Relaxed structures from a DFT study of P at the coincidence interface of Rh(111) with TiN(001)

They can include metastable forms and reference structures, such as a clean host or a free molecule. Learned potentials proposed many of the starting structures, and made any amorphous part.

A slab (N44PRh96Ti44), relaxed in r2SCAN with the first 38 atoms held:
185
Lattice="-2.6874 9.3093 0 -10.7495 0 0 0 0 32.61" pbc="T T F"
N -4.193 0.887 12.735
N -5.904 3.469 12.844
N -7.606 6.022 12.847
N -11.761 6.814 12.827
N -0.064 0.025 12.911
Ti -2.164 0.435 12.9
Ti -6.222 1.343 12.895
N -8.317 1.757 12.895
N -1.761 2.547 12.899
Ti -3.831 2.932 12.887
Ti -7.936 3.831 12.899
N -10.029 4.297 12.882
N -3.457 5.067 12.876
Ti -5.543 5.539 12.877
Ti -9.648 6.369 12.945
Ti -3.11 7.27 12.93
N -5.158 7.612 12.86
Ti -7.256 8.15 12.896
N -9.307 8.539 12.862
Ti -10.439 2.173 12.973
Ti -1.404 4.754 12.988
Ti -11.348 8.917 12.976
Rh -7.676 2.021 15.012
Rh -2.211 2.111 14.989
Rh -6.253 4.283 15.011
Rh -3.568 4.478 14.965
Rh -7.611 6.613 14.961
Rh -4.902 6.829 14.988
Rh -8.946 8.991 14.985
Rh -3.489 9.085 15.049
Rh -9.053 4.38 15.123
Rh -4.891 2.052 15.178
Rh -2.175 6.724 15.238
Rh -6.227 9.084 15.172
Rh -10.323 6.718 15.317
Rh -10.283 2.064 15.375
Rh -11.627 4.394 15.357
Rh -11.631 9.037 15.354
N -2.106 0.466 6.51
N -6.268 1.318 6.505
N -10.417 2.161 6.524
N -3.818 3.008 6.507
N -7.977 3.856 6.516
N -1.376 4.698 6.519
N -5.529 5.545 6.509
N -9.686 6.393 6.515
N -3.086 7.236 6.518
N -7.241 8.084 6.502
N -11.396 8.932 6.517
Ti -0.032 0.046 6.689
Ti -4.186 0.891 6.657
Ti -8.344 1.738 6.686
Ti -1.737 2.585 6.685
Ti -5.9 3.433 6.671
Ti -10.052 4.276 6.686
Ti -3.448 5.12 6.682
Ti -7.612 5.971 6.677
Ti -11.761 6.815 6.679
Ti -5.159 7.658 6.674
Ti -9.324 8.508 6.676
N -4.187 0.892 8.623
N -5.896 3.43 8.644
N -5.164 7.662 8.65
N -0.032 0.045 8.669
Ti -2.11 0.463 8.67
Ti -6.264 1.319 8.665
N -8.343 1.737 8.664
Ti -10.416 2.161 8.694
N -1.741 2.583 8.665
Ti -3.819 3.006 8.666
Ti -7.976 3.856 8.678
N -10.052 4.276 8.664
Ti -1.374 4.699 8.682
N -3.451 5.123 8.662
Ti -5.529 5.547 8.669
N -7.609 5.969 8.653
Ti -9.687 6.393 8.678
N -11.76 6.815 8.655
Ti -3.084 7.235 8.68
Ti -7.24 8.087 8.661
N -9.321 8.508 8.651
Ti -11.398 8.932 8.684
Ti -4.186 0.886 10.699
Ti -5.901 3.45 10.719
Ti -7.619 5.996 10.734
Ti -5.155 7.638 10.73
Ti -9.326 8.521 10.732
Ti -0.033 0.042 10.762
N -2.106 0.458 10.8
N -6.27 1.323 10.792
Ti -8.345 1.738 10.751
N -10.417 2.158 10.837
Ti -1.737 2.578 10.755
N -3.817 3.003 10.791
N -7.976 3.859 10.808
Ti -10.054 4.28 10.769
N -1.373 4.693 10.83
Ti -3.437 5.101 10.754
N -5.529 5.545 10.795
N -9.684 6.399 10.814
Ti -11.759 6.814 10.769
N -3.085 7.234 10.817
N -7.243 8.088 10.789
N -11.397 8.937 10.827
Rh -6.31 1.256 17.31
Rh -3.592 1.291 17.344
Rh -7.643 3.596 17.307
Rh -4.936 3.61 17.321
Rh -6.28 5.913 17.264
Rh -3.61 5.965 17.314
Rh -7.637 8.237 17.303
Rh -4.933 8.282 17.336
Rh -0.926 1.275 17.408
Rh -2.28 3.616 17.375
Rh -8.96 5.931 17.391
Rh -8.953 1.284 17.494
Rh -10.298 3.605 17.5
Rh -11.653 5.929 17.501
Rh -13.006 8.255 17.455
Rh -10.295 8.272 17.466
Rh -4.936 0.497 19.525
Rh -6.28 2.834 19.522
Rh -3.61 2.832 19.537
Rh -7.61 5.155 19.535
Rh -4.943 5.157 19.501
Rh -6.284 7.474 19.513
Rh -10.325 0.498 19.607
Rh -7.601 0.504 19.606
Rh -2.272 0.505 19.552
Rh -8.951 2.837 19.612
Rh -0.929 2.832 19.59
Rh -10.299 5.156 19.617
Rh -2.279 5.158 19.583
Rh -11.653 7.48 19.617
Rh -8.945 7.477 19.577
Rh -3.624 7.481 19.56
Rh -7.616 2.042 21.766
Rh -4.944 2.045 21.76
Rh -2.265 2.05 21.762
Rh -10.315 2.065 21.787
Rh -11.66 4.385 21.782
Rh -8.957 4.382 21.787
Rh -6.28 4.373 21.764
Rh -3.612 4.379 21.758
Rh -10.309 6.712 21.795
Rh -7.618 6.701 21.781
Rh -4.946 6.703 21.753
Rh -2.258 6.707 21.779
Rh -11.667 9.045 21.776
Rh -8.962 9.03 21.781
Rh -6.287 9.029 21.757
Rh -3.596 9.038 21.755
Rh -3.602 1.262 23.944
Rh -0.915 1.273 23.94
Rh -7.621 3.595 23.942
Rh -4.946 3.602 23.95
Rh -2.259 3.604 23.935
Rh -3.613 5.93 23.944
Rh -13.007 8.258 23.95
Rh -10.317 8.268 23.945
Rh -4.94 8.257 23.924
Rh -8.969 1.281 23.959
Rh -6.279 1.268 23.962
Rh -10.31 3.616 23.957
Rh -11.654 5.938 23.958
Rh -8.957 5.938 23.976
Rh -6.289 5.928 23.963
Rh -7.623 8.243 23.966
Rh -10.321 0.501 26.098
Rh -7.628 0.5 26.106
Rh -4.935 0.532 26.117
Rh -2.254 0.493 26.09
Rh -8.975 2.835 26.104
Rh -6.287 2.829 26.106
Rh -3.591 2.819 26.092
Rh -0.911 2.824 26.093
Rh -10.353 5.139 26.114
Rh -4.904 5.128 26.111
Rh -2.254 5.157 26.094
Rh -11.657 7.49 26.101
Rh -3.605 7.477 26.093
Rh -7.626 5.119 26.221
Rh -8.998 7.499 26.218
Rh -6.252 7.49 26.211
P -7.622 6.706 27.793

A slab (N44PRh95Ti44), relaxed in r2SCAN with the first 38 atoms held:
184
Lattice="-2.6874 9.3093 0 -10.7495 0 0 0 0 32.61" pbc="T T F"
N -4.193 0.887 12.735
N -5.904 3.469 12.844
N -7.606 6.022 12.847
N -11.761 6.814 12.827
N -0.064 0.025 12.911
Ti -2.164 0.435 12.9
Ti -6.222 1.343 12.895
N -8.317 1.757 12.895
N -1.761 2.547 12.899
Ti -3.831 2.932 12.887
Ti -7.936 3.831 12.899
N -10.029 4.297 12.882
N -3.457 5.067 12.876
Ti -5.543 5.539 12.877
Ti -9.648 6.369 12.945
Ti -3.11 7.27 12.93
N -5.158 7.612 12.86
Ti -7.256 8.15 12.896
N -9.307 8.539 12.862
Ti -10.439 2.173 12.973
Ti -1.404 4.754 12.988
Ti -11.348 8.917 12.976
Rh -7.676 2.021 15.012
Rh -2.211 2.111 14.989
Rh -6.253 4.283 15.011
Rh -3.568 4.478 14.965
Rh -7.611 6.613 14.961
Rh -4.902 6.829 14.988
Rh -8.946 8.991 14.985
Rh -3.489 9.085 15.049
Rh -9.053 4.38 15.123
Rh -4.891 2.052 15.178
Rh -2.175 6.724 15.238
Rh -6.227 9.084 15.172
Rh -10.323 6.718 15.317
Rh -10.283 2.064 15.375
Rh -11.627 4.394 15.357
Rh -11.631 9.037 15.354
N -2.106 0.466 6.51
N -6.268 1.318 6.504
N -10.417 2.161 6.523
N -3.818 3.008 6.506
N -7.976 3.856 6.516
N -1.376 4.699 6.519
N -5.529 5.545 6.509
N -9.686 6.393 6.515
N -3.085 7.236 6.518
N -7.242 8.084 6.501
N -11.396 8.932 6.517
Ti -0.032 0.046 6.688
Ti -4.186 0.891 6.657
Ti -8.344 1.738 6.686
Ti -1.737 2.585 6.685
Ti -5.9 3.433 6.671
Ti -10.052 4.276 6.686
Ti -3.448 5.12 6.681
Ti -7.612 5.971 6.677
Ti -11.761 6.815 6.679
Ti -5.159 7.658 6.674
Ti -9.324 8.508 6.676
N -4.187 0.892 8.622
N -5.897 3.43 8.643
N -5.164 7.662 8.649
N -0.032 0.045 8.668
Ti -2.11 0.463 8.67
Ti -6.264 1.319 8.665
N -8.343 1.737 8.664
Ti -10.416 2.161 8.694
N -1.741 2.583 8.665
Ti -3.819 3.006 8.666
Ti -7.976 3.856 8.678
N -10.052 4.276 8.664
Ti -1.374 4.699 8.682
N -3.451 5.123 8.662
Ti -5.529 5.547 8.669
N -7.609 5.969 8.653
Ti -9.688 6.393 8.677
N -11.759 6.815 8.655
Ti -3.084 7.235 8.679
Ti -7.241 8.087 8.661
N -9.321 8.509 8.651
Ti -11.398 8.932 8.684
Ti -4.185 0.886 10.699
Ti -5.901 3.45 10.719
Ti -7.619 5.996 10.734
Ti -5.155 7.638 10.729
Ti -9.326 8.521 10.732
Ti -0.033 0.042 10.761
N -2.106 0.458 10.8
N -6.27 1.323 10.791
Ti -8.345 1.738 10.751
N -10.417 2.158 10.836
Ti -1.737 2.578 10.754
N -3.818 3.003 10.791
N -7.976 3.859 10.808
Ti -10.054 4.28 10.768
N -1.373 4.693 10.829
Ti -3.437 5.101 10.754
N -5.529 5.545 10.794
N -9.684 6.399 10.814
Ti -11.76 6.814 10.77
N -3.086 7.234 10.817
N -7.243 8.088 10.789
N -11.397 8.936 10.826
Rh -6.308 1.256 17.31
Rh -3.596 1.292 17.348
Rh -7.642 3.595 17.305
Rh -4.936 3.611 17.325
Rh -6.279 5.917 17.267
Rh -3.609 5.965 17.316
Rh -7.638 8.235 17.298
Rh -4.932 8.285 17.336
Rh -0.929 1.278 17.404
Rh -2.281 3.617 17.38
Rh -8.962 5.927 17.399
Rh -8.95 1.287 17.49
Rh -10.299 3.605 17.501
Rh -11.653 5.93 17.502
Rh -13.007 8.257 17.453
Rh -10.295 8.271 17.463
Rh -4.939 0.499 19.528
Rh -6.28 2.828 19.523
Rh -3.611 2.832 19.546
Rh -7.607 5.152 19.531
Rh -4.941 5.158 19.505
Rh -6.282 7.477 19.507
Rh -10.325 0.503 19.601
Rh -7.608 0.503 19.602
Rh -2.267 0.508 19.553
Rh -8.95 2.832 19.612
Rh -0.929 2.829 19.593
Rh -10.297 5.158 19.618
Rh -2.281 5.159 19.586
Rh -11.658 7.487 19.618
Rh -8.948 7.482 19.573
Rh -3.619 7.488 19.56
Rh -6.289 4.383 21.743
Rh -6.288 9.012 21.732
Rh -4.942 2.048 21.762
Rh -2.263 2.049 21.764
Rh -10.315 2.062 21.786
Rh -7.615 2.061 21.783
Rh -11.648 4.391 21.764
Rh -8.957 4.383 21.787
Rh -3.607 4.38 21.764
Rh -10.305 6.714 21.797
Rh -7.62 6.701 21.772
Rh -4.945 6.699 21.753
Rh -2.255 6.706 21.781
Rh -11.656 9.042 21.794
Rh -8.96 9.034 21.776
Rh -3.605 9.031 21.773
Rh -0.904 1.277 23.943
Rh -3.603 5.939 23.947
Rh -4.949 8.261 23.943
Rh -8.97 1.286 23.964
Rh -6.291 1.269 23.96
Rh -3.602 1.276 23.95
Rh -10.316 3.613 23.956
Rh -7.612 3.609 23.96
Rh -4.935 3.594 23.967
Rh -2.264 3.598 23.965
Rh -11.663 5.929 23.953
Rh -8.961 5.929 23.972
Rh -6.275 5.927 23.955
Rh -13.007 8.26 23.954
Rh -10.307 8.261 23.964
Rh -7.621 8.258 23.951
P -3.61 2.797 25.862
Rh -10.321 0.505 26.107
Rh -7.628 0.489 26.118
Rh -4.936 0.508 26.121
Rh -2.254 0.53 26.108
Rh -8.968 2.832 26.114
Rh -6.292 2.818 26.128
Rh -0.903 2.828 26.113
Rh -4.923 5.131 26.122
Rh -10.321 5.172 26.106
Rh -7.614 5.151 26.116
Rh -2.265 5.162 26.113
Rh -11.669 7.474 26.108
Rh -8.965 7.497 26.118
Rh -6.276 7.483 26.106
Rh -3.606 7.49 26.106

A slab (N44PRh96Ti44), relaxed in r2SCAN with the first 38 atoms held:
185
Lattice="-2.6874 9.3093 0 -10.7495 0 0 0 0 32.61" pbc="T T F"
N -4.193 0.887 12.735
N -5.904 3.469 12.844
N -7.606 6.022 12.847
N -11.761 6.814 12.827
N -0.064 0.025 12.911
Ti -2.164 0.435 12.9
Ti -6.222 1.343 12.895
N -8.317 1.757 12.895
N -1.761 2.547 12.899
Ti -3.831 2.932 12.887
Ti -7.936 3.831 12.899
N -10.029 4.297 12.882
N -3.457 5.067 12.876
Ti -5.543 5.539 12.877
Ti -9.648 6.369 12.945
Ti -3.11 7.27 12.93
N -5.158 7.612 12.86
Ti -7.256 8.15 12.896
N -9.307 8.539 12.862
Ti -10.439 2.173 12.973
Ti -1.404 4.754 12.988
Ti -11.348 8.917 12.976
Rh -7.676 2.021 15.012
Rh -2.211 2.111 14.989
Rh -6.253 4.283 15.011
Rh -3.568 4.478 14.965
Rh -7.611 6.613 14.961
Rh -4.902 6.829 14.988
Rh -8.946 8.991 14.985
Rh -3.489 9.085 15.049
Rh -9.053 4.38 15.123
Rh -4.891 2.052 15.178
Rh -2.175 6.724 15.238
Rh -6.227 9.084 15.172
Rh -10.323 6.718 15.317
Rh -10.283 2.064 15.375
Rh -11.627 4.394 15.357
Rh -11.631 9.037 15.354
P -3.081 7.227 4.946
N -2.115 0.479 6.53
N -6.269 1.323 6.512
N -10.413 2.158 6.514
N -3.819 3.012 6.496
N -7.974 3.852 6.523
N -1.365 4.686 6.54
N -5.543 5.538 6.537
N -9.687 6.389 6.507
N -7.238 8.088 6.496
N -11.381 8.941 6.544
Ti -10.776 0.123 6.622
Ti -3.451 5.046 6.614
Ti -11.682 6.796 6.609
Ti -5.239 7.677 6.607
Ti -4.176 0.917 6.663
Ti -8.33 1.741 6.689
Ti -1.738 2.585 6.689
Ti -5.911 3.429 6.674
Ti -10.059 4.251 6.691
Ti -7.63 5.948 6.68
N -3.085 7.239 6.686
Ti -9.304 8.53 6.678
N -4.185 0.888 8.624
N -5.896 3.432 8.646
N -3.451 5.119 8.643
N -11.754 6.814 8.636
N -5.169 7.662 8.632
N -0.03 0.048 8.651
Ti -2.098 0.438 8.667
Ti -6.271 1.312 8.673
N -8.343 1.737 8.666
Ti -10.412 2.151 8.707
N -1.741 2.583 8.666
Ti -3.824 3.013 8.678
Ti -7.969 3.863 8.685
N -10.053 4.278 8.665
Ti -1.383 4.724 8.679
Ti -5.515 5.562 8.661
N -7.606 5.966 8.656
Ti -9.682 6.403 8.683
Ti -3.08 7.236 8.656
Ti -7.247 8.078 8.668
N -9.323 8.512 8.654
Ti -11.411 8.915 8.672
Ti -4.18 0.9 10.698
Ti -5.903 3.448 10.722
Ti -7.629 5.99 10.733
Ti -5.169 7.639 10.745
Ti -9.314 8.529 10.731
Ti -0.033 0.058 10.773
N -2.105 0.457 10.8
N -6.269 1.326 10.795
Ti -8.342 1.738 10.754
N -10.417 2.157 10.841
Ti -1.738 2.578 10.753
N -3.818 3.004 10.795
N -7.977 3.856 10.811
Ti -10.061 4.265 10.767
N -1.374 4.694 10.831
Ti -3.437 5.086 10.765
N -5.528 5.544 10.794
N -9.687 6.397 10.814
Ti -11.747 6.812 10.782
N -3.086 7.234 10.79
N -7.24 8.088 10.79
N -11.397 8.936 10.825
Rh -6.307 1.255 17.309
Rh -3.594 1.29 17.345
Rh -7.641 3.593 17.306
Rh -4.935 3.609 17.321
Rh -6.278 5.913 17.259
Rh -3.609 5.964 17.316
Rh -7.637 8.236 17.298
Rh -4.933 8.282 17.336
Rh -0.928 1.276 17.404
Rh -2.28 3.616 17.375
Rh -8.958 5.929 17.387
Rh -8.949 1.286 17.489
Rh -10.298 3.605 17.501
Rh -11.652 5.929 17.501
Rh -13.007 8.255 17.451
Rh -10.294 8.271 17.462
Rh -4.937 0.497 19.526
Rh -6.28 2.83 19.521
Rh -3.608 2.831 19.537
Rh -7.609 5.153 19.526
Rh -4.942 5.157 19.5
Rh -6.281 7.474 19.506
Rh -10.324 0.501 19.599
Rh -7.606 0.503 19.601
Rh -2.268 0.504 19.551
Rh -8.95 2.831 19.612
Rh -0.927 2.83 19.591
Rh -10.298 5.156 19.616
Rh -2.278 5.159 19.582
Rh -11.656 7.485 19.616
Rh -8.947 7.478 19.57
Rh -3.619 7.486 19.56
Rh -4.946 6.704 21.748
Rh -4.942 2.047 21.756
Rh -2.263 2.049 21.761
Rh -10.314 2.058 21.785
Rh -7.616 2.055 21.78
Rh -11.66 4.382 21.781
Rh -8.957 4.383 21.781
Rh -6.278 4.374 21.757
Rh -3.608 4.379 21.756
Rh -10.306 6.711 21.789
Rh -7.616 6.701 21.76
Rh -2.256 6.707 21.777
Rh -11.655 9.041 21.79
Rh -8.961 9.031 21.773
Rh -6.287 9.028 21.752
Rh -3.602 9.031 21.771
Rh -3.6 1.271 23.94
Rh -0.914 1.276 23.943
Rh -4.94 3.599 23.946
Rh -2.259 3.602 23.941
Rh -6.28 5.926 23.945
Rh -3.603 5.928 23.94
Rh -7.623 8.252 23.949
Rh -4.945 8.253 23.942
Rh -8.968 1.281 23.96
Rh -6.278 1.273 23.956
Rh -10.313 3.608 23.955
Rh -7.619 3.604 23.959
Rh -11.659 5.933 23.955
Rh -8.962 5.932 23.959
Rh -13.005 8.259 23.95
Rh -10.31 8.261 23.961
Rh -10.317 0.502 26.101
Rh -7.625 0.501 26.111
Rh -4.936 0.493 26.106
Rh -2.254 0.496 26.095
Rh -8.97 2.832 26.108
Rh -6.281 2.822 26.109
Rh -3.597 2.82 26.096
Rh -0.911 2.828 26.097
Rh -4.939 5.148 26.101
Rh -10.315 5.158 26.105
Rh -7.624 5.152 26.11
Rh -2.256 5.154 26.098
Rh -11.66 7.484 26.105
Rh -8.968 7.482 26.11
Rh -6.281 7.474 26.103
Rh -3.599 7.479 26.098
